Simulation summary

[r2SCAN+rVV10] (101)-oriented alpha-cristobalite SiO₂ with 4.9 Q3 Si-OH surface sites per nm², band of the antisymmetric deformation of CH3 bonded to Si (6 modes per cell) at the reacting site after the step O-H* + SiMe3(NMe2) → O-SiMe3* + HNMe2, computational cell 1.6 nm² in area (remark: such values missed their lab check in r2SCAN+rVV10; the product may have lower forms): minimum harmonic wavenumber among the band's modes = 1431 cm⁻¹, highest harmonic normal-mode frequency within the band = 1469 cm⁻¹, harmonic wavenumber for polarization perpendicular to the surface = 1460 cm⁻¹, harmonic frequency for in-plane polarization = 1449 cm⁻¹